Simulation summary

At the r2SCAN level, Zr3S2 in R32 shows a formation energy of -1.2 eV per atom.

According to rev-vdW-DF2, BeBr2 in P3m1 has a formation energy of -0.8 eV per atom. In experiments on BeBr2 (Ibam), the formation enthalpy is -356 kJ/mol (298 K).

At the r2SCAN level, Pb2(SO4)F2 in C2/c shows a formation energy of -1.9 eV per atom.

According to r2SCAN+rVV10, TiNb2MoHg in I4mm has a formation energy of 0.0 eV per atom.